Calculations on V8Ru [I4/mmm] with MACE-MPA-0 (machine-learned potential) yield an elastic constant C44 of 48.41 GPa, a Hill-averaged Poisson ratio of 0.363, a polycrystalline longitudinal sound velocity of 6.543 km s⁻¹, a S-wave velocity of the polycrystalline material of 3.032 km s⁻¹ and a Debye temperature from elastic constants of 428.0 K.

Calculations on YFeIrSi2 [I-4m2] with SevenNet-l3i5 (machine-learned potential) yield an elastic constant C44 of 67.88 GPa, a Hill-averaged Poisson ratio of 0.321, a polycrystalline longitudinal sound velocity of 5.459 km s⁻¹, a S-wave velocity of the polycrystalline material of 2.802 km s⁻¹ and a Debye temperature from elastic constants of 371.3 K.

With Stillinger-Weber (force field), we obtain for Cd5S4Se [I-4] an elastic constant C44 of 44.16 GPa, a Hill-averaged Poisson ratio of 0.229, a polycrystalline longitudinal sound velocity of 4.714 km s⁻¹, a S-wave velocity of the polycrystalline material of 2.793 km s⁻¹ and a Debye temperature from elastic constants of 313.4 K.

Calculations on BaCuAs [I4_1md] with PET-OMat-S+D3(BJ) (machine-learned potential) yield an elastic constant C44 of 33.00 GPa, a Hill-averaged Poisson ratio of 0.250, a polycrystalline longitudinal sound velocity of 3.982 km s⁻¹, a S-wave velocity of the polycrystalline material of 2.300 km s⁻¹ and a Debye temperature from elastic constants of 262.3 K.

With DFT-HSE06, we obtain for ScGa2CrO6 [R3] an elastic constant C44 of 90.80 GPa, a maximum site-projected spin moment of 2.615 μB, a Hill-averaged Poisson ratio of 0.306, a polycrystalline longitudinal sound velocity of 7.931 km s⁻¹, a S-wave velocity of the polycrystalline material of 4.195 km s⁻¹ and a Debye temperature from elastic constants of 644.4 K.

With PET-OMAD-S (machine-learned potential), we obtain for HgZn3Se4 [P3m1] an elastic constant C44 of 19.60 GPa, a Hill-averaged Poisson ratio of 0.325, a polycrystalline longitudinal sound velocity of 3.757 km s⁻¹, a S-wave velocity of the polycrystalline material of 1.912 km s⁻¹ and a Debye temperature from elastic constants of 221.6 K.

Calculations on Ta4FePt [P4/mcc] with PET-OMat-S (machine-learned potential) yield an elastic constant C44 of 78.15 GPa, a Hill-averaged Poisson ratio of 0.347, a polycrystalline longitudinal sound velocity of 4.436 km s⁻¹, a S-wave velocity of the polycrystalline material of 2.147 km s⁻¹ and a Debye temperature from elastic constants of 280.6 K.

With DFT-PBEsol, we obtain for LiAgAlGaS4 [I-4] an elastic constant C44 of 30.89 GPa, a maximum phonon frequency at Γ (simulation cell) of 432.2 1/cm, an alloy formation enthalpy from the I-4 parent compounds LiAgAl2S4 and LiAgGa2S4 of 2.586 meV/atom, a Hill-averaged Poisson ratio of 0.332, a polycrystalline longitudinal sound velocity of 5.012 km s⁻¹ and a S-wave velocity of the polycrystalline material of 2.512 km s⁻¹.

Calculations on CsK2Br3 [I4/mmm] with PET-OMat-S (machine-learned potential) yield an elastic constant C44 of 4.02 GPa, a Hill-averaged Poisson ratio of 0.280, a polycrystalline longitudinal sound velocity of 2.611 km s⁻¹, a S-wave velocity of the polycrystalline material of 1.444 km s⁻¹ and a Debye temperature from elastic constants of 137.0 K.

Calculations on Fe2Ge [P-62m] with PET-OMat-S (machine-learned potential) yield an elastic constant C44 of 51.82 GPa, a Hill-averaged Poisson ratio of 0.394, a polycrystalline longitudinal sound velocity of 4.407 km s⁻¹, a S-wave velocity of the polycrystalline material of 1.841 km s⁻¹ and a Debye temperature from elastic constants of 266.2 K.

Calculations on AgCu9 [P4/m] with SevenNet-l3i5 (machine-learned potential) yield an elastic constant C44 of 59.93 GPa, a Hill-averaged Poisson ratio of 0.382, a polycrystalline longitudinal sound velocity of 4.540 km s⁻¹, a S-wave velocity of the polycrystalline material of 1.982 km s⁻¹ and a Debye temperature from elastic constants of 287.5 K.

With MACE-MPA-0 (machine-learned potential), we obtain for Cs2IrCl4Br2 [I4/mmm] an elastic constant C44 of 4.69 GPa, a Hill-averaged Poisson ratio of 0.264, a polycrystalline longitudinal sound velocity of 1.914 km s⁻¹, a S-wave velocity of the polycrystalline material of 1.084 km s⁻¹ and a Debye temperature from elastic constants of 109.8 K.

With PET-OMat-S (machine-learned potential), we obtain for FeRhPd [P4/nmm] an elastic constant C44 of 165.2 GPa, a Hill-averaged Poisson ratio of 0.293, a polycrystalline longitudinal sound velocity of 6.311 km s⁻¹, a S-wave velocity of the polycrystalline material of 3.414 km s⁻¹ and a Debye temperature from elastic constants of 481.5 K.

With PET-OMat-S (machine-learned potential), we obtain for Ti2CrCN2 [I4mm] (remark: not the ground state) an elastic constant C44 of 123.6 GPa and a Hill-averaged Poisson ratio of 0.247.

With SevenNet-l3i5+D3(BJ) (machine-learned potential), we obtain for Zr4SO3H4Br4 [R3m] an elastic constant C44 of 4.49 GPa, a maximum phonon frequency at Γ (simulation cell) of 2079 1/cm, an alloy formation enthalpy from the R3m parent compounds ZrSHBr and ZrOHBr of -0.112 meV/atom and a Hill-averaged Poisson ratio of 0.284.

Calculations on ScFeCo2C [P4/mmm] with MACE-MPA-0 (machine-learned potential) yield an elastic constant C44 of 71.01 GPa, a Hill-averaged Poisson ratio of 0.299, a polycrystalline longitudinal sound velocity of 6.104 km s⁻¹, a S-wave velocity of the polycrystalline material of 3.268 km s⁻¹ and a Debye temperature from elastic constants of 487.9 K.

Calculations on Ni4Cu3Al [I4/mmm] with SevenNet-0 (machine-learned potential) yield an elastic constant C44 of 92.11 GPa, a Hill-averaged Poisson ratio of 0.359, a polycrystalline longitudinal sound velocity of 5.558 km s⁻¹, a S-wave velocity of the polycrystalline material of 2.608 km s⁻¹ and a Debye temperature from elastic constants of 388.4 K.

Calculations on BaMgAg2In [I-4m2] with PET-MAD-S 1.6 (machine-learned potential) yield an elastic constant C44 of 19.88 GPa, a Hill-averaged Poisson ratio of 0.370, a polycrystalline longitudinal sound velocity of 3.228 km s⁻¹, a S-wave velocity of the polycrystalline material of 1.468 km s⁻¹ and a Debye temperature from elastic constants of 165.5 K.

Calculations on LaRhSiN [P4/nmm] with SevenNet-l3i5 (machine-learned potential) yield an elastic constant C44 of 38.81 GPa, a Hill-averaged Poisson ratio of 0.373, a polycrystalline longitudinal sound velocity of 5.362 km s⁻¹, a S-wave velocity of the polycrystalline material of 2.415 km s⁻¹ and a Debye temperature from elastic constants of 316.1 K.

With PET-OMat-S (machine-learned potential), we obtain for BaCo2F6 [P-31m] an elastic constant C44 of 29.60 GPa, a Hill-averaged Poisson ratio of 0.352, a polycrystalline longitudinal sound velocity of 4.551 km s⁻¹, a S-wave velocity of the polycrystalline material of 2.177 km s⁻¹ and a Debye temperature from elastic constants of 288.1 K.

With SevenNet-l3i5 (machine-learned potential), we obtain for LaNi2Ga [R-3m] an elastic constant C44 of 21.81 GPa, a Hill-averaged Poisson ratio of 0.353, a polycrystalline longitudinal sound velocity of 4.243 km s⁻¹, a S-wave velocity of the polycrystalline material of 2.021 km s⁻¹ and a Debye temperature from elastic constants of 256.5 K.

Calculations on Cs2NiH4 [I4/mmm] with MACE-MPA-0 (machine-learned potential) yield an elastic constant C44 of 4.93 GPa, a Hill-averaged Poisson ratio of 0.357, a polycrystalline longitudinal sound velocity of 2.780 km s⁻¹, a S-wave velocity of the polycrystalline material of 1.311 km s⁻¹ and a Debye temperature from elastic constants of 152.3 K.

Calculations on Cr2Ti3Hf2N7 [R3m] with MACE-MPA-0 (machine-learned potential) yield an elastic constant C44 of 129.7 GPa and a Hill-averaged Poisson ratio of 0.286.

Calculations on Ir2InO6 [P-31m] with SevenNet-l3i5 (machine-learned potential) (remark: doubtful: the cell is unstable against strain in DFT) yield an elastic constant C44 of 44.49 GPa, a Hill-averaged Poisson ratio of 0.363, a polycrystalline longitudinal sound velocity of 4.494 km s⁻¹, a S-wave velocity of the polycrystalline material of 2.084 km s⁻¹ and a Debye temperature from elastic constants of 304.3 K.

Calculations on Ti2VCN2 [I4/mmm] with SevenNet-0 (machine-learned potential) yield an elastic constant C44 of 74.42 GPa, a Hill-averaged Poisson ratio of 0.335, a polycrystalline longitudinal sound velocity of 8.878 km s⁻¹, a S-wave velocity of the polycrystalline material of 4.423 km s⁻¹ and a Debye temperature from elastic constants of 699.0 K.

With PET-OMat-S (machine-learned potential), we obtain for CoPdZn2 [P4/mmm] an elastic constant C44 of 90.90 GPa, a Hill-averaged Poisson ratio of 0.324, a polycrystalline longitudinal sound velocity of 4.892 km s⁻¹, a S-wave velocity of the polycrystalline material of 2.496 km s⁻¹ and a Debye temperature from elastic constants of 352.8 K.

With EAM (force field), we obtain for TiCu8 [I4/mmm] an elastic constant C44 of 54.48 GPa, a Hill-averaged Poisson ratio of 0.352, a polycrystalline longitudinal sound velocity of 3.843 km s⁻¹, a S-wave velocity of the polycrystalline material of 1.837 km s⁻¹ and a Debye temperature from elastic constants of 265.5 K.

With PET-OMat-S (machine-learned potential), we obtain for Pd6ZnSi [I4/mmm] an elastic constant C44 of 72.11 GPa, a Hill-averaged Poisson ratio of 0.362, a polycrystalline longitudinal sound velocity of 4.654 km s⁻¹, a S-wave velocity of the polycrystalline material of 2.163 km s⁻¹ and a Debye temperature from elastic constants of 296.3 K.

With MACE-MPA-0 (machine-learned potential), we obtain for Zr4MoGa3 [I4/mcm] an elastic constant C44 of 45.65 GPa, a maximum phonon frequency at Γ (simulation cell) of 225.9 1/cm, a Hill-averaged Poisson ratio of 0.274, a polycrystalline longitudinal sound velocity of 5.053 km s⁻¹, a S-wave velocity of the polycrystalline material of 2.821 km s⁻¹ and a Debye temperature from elastic constants of 351.4 K.

With PET-OMat-S (machine-learned potential), we obtain for CoAu2Zn5 [I4/mmm] an elastic constant C44 of 48.40 GPa, a Hill-averaged Poisson ratio of 0.369, a polycrystalline longitudinal sound velocity of 3.736 km s⁻¹, a S-wave velocity of the polycrystalline material of 1.703 km s⁻¹ and a Debye temperature from elastic constants of 233.1 K.

With PET-MAD-S 1.6 (machine-learned potential), we obtain for ZnGeN2 [R3m] an elastic constant C44 of 78.49 GPa, a Hill-averaged Poisson ratio of 0.266, a polycrystalline longitudinal sound velocity of 6.811 km s⁻¹, a S-wave velocity of the polycrystalline material of 3.846 km s⁻¹ and a Debye temperature from elastic constants of 563.8 K.

With MACE-MPA-0 (machine-learned potential), we obtain for Ba2Sr2Ir2O9 [P-3m1] an elastic constant C44 of 46.09 GPa, a maximum phonon frequency at Γ (simulation cell) of 737.2 1/cm, a Hill-averaged Poisson ratio of 0.272, a polycrystalline longitudinal sound velocity of 4.467 km s⁻¹, a S-wave velocity of the polycrystalline material of 2.502 km s⁻¹ and a Debye temperature from elastic constants of 324.4 K.